PBEsol gives Sn3GeO8 in P2/m a lattice parameter a of 4.674 Å, a lattice parameter b of 3.145 Å and a lattice parameter c of 9.386 Å. PBE gives a (100) film of VO2 (about 9 Å thick) a lattice parameter a of 2.843 Å, a lattice parameter b of 4.587 Å, a mean nearest-neighbour (NN) spacing of 1.840 Å and a vertical height h between the lowest and highest atoms of 8.832 Å.